formula  method  result
PtAl(100) (P2₁3)/HoHg(100) (Pm-3m)  r2SCAN+rVV10  W_sep 3.13 J/m^2; d_min (film–substrate) 2.66 angstrom; contact potential difference V_CPD 1.18 eV
Ca₂ZnN₂(001) (I4/mmm)/MoTe₂(0001) (P6₃/mmc)  r2SCAN+rVV10  W_sep 0.51 J/m^2; d_min (film–substrate) 3.30 angstrom; interface dipole potential -1.96 eV